First-principles data

With r2SCAN+rVV10, we obtain for the reaction Al* + 3 F* + 2 Hhfac(g) → Al vacancy + AlF(hfac)2(g) + 2 HF(g) at a top Al atom (originally bonded to 5 F) on AlF3 in the amorphous phase (1.39 nm² cell) (remark: this method missed its lab check on which materials etch; one site of one small amorphous model) an energy change of the overall reaction per etched atom of 3.32 eV. Calculations on the reaction La* + 3 F* + 2 HBr(g) → La vacancy + LaFBr2(g) + 2 HF(g) at a top La atom (originally bonded to 9 F) on LaF3(0001) (1.33 nm² cell) with ωB97M-V//r2SCAN+rVV10 (remark: r2SCAN+rVV10 missed its lab check on which materials etch) yield an energy change of the overall reaction per etched atom of 6.41 eV. Calculations on the reaction Ti* + 4 F* + 3 Sn(acac)2(g) → Ti vacancy + TiF(acac)3(g) + 3 SnF(acac)(g) at a top Ti atom (originally bonded to 4 O and 2 F) on fluorinated anatase TiO2(101) (10.3 F nm⁻²) (1.16 nm² cell) with ωB97M-V//r2SCAN+rVV10 (remark: r2SCAN+rVV10 missed its lab check on which materials etch) yield an energy change of the overall reaction per etched atom of 3.82 eV. Calculations on the etch reaction FeCl2(s) + Hacac(g) → FeCl(acac)(g) + HCl(g) of bulk FeCl2 in C2/m with r2SCAN+rVV10 yield an energy change of the overall reaction per etched atom of 1.77 eV. Calculations on the reaction Hf* + 4 F* + 2 H2(g) → Hf vacancy + HfH2F2(g) + 2 HF(g) at a top Hf atom (originally bonded to 6 F) on (100) surface of HfF4 (1.52 nm² cell) with rev-vdW-DF2//r2SCAN+rVV10 (remark: r2SCAN+rVV10 missed its lab check on which materials etch) yield an energy change of the overall reaction per etched atom of 7.07 eV. With r2SCAN+rVV10, we obtain for the reaction Al* + 3 Hacac(g) → Al vacancy holding 3 H + Al(acac)3(g) at a top Al atom (originally bonded to 3 O) on bare amorphous Al2O3 (1.11 nm² cell) (remark: this method missed its lab check on which materials etch; one patch of a glass that a learned potential made) an energy change of the overall reaction per etched atom of -3.95 eV. With r2SCAN+rVV10, we obtain for the etch reaction MgCl2(s) + HI(g) → MgClI(g) + HCl(g) of crystalline MgCl2 in R-3m an energy change of the overall reaction per etched atom of 2.64 eV. With r2SCAN+rVV10, we obtain for the etch reaction CoCl2(s) + NH3(g) → CoCl2(NH3)(g) of crystalline CoCl2 in R-3m an energy change of the overall reaction per etched atom of 1.07 eV.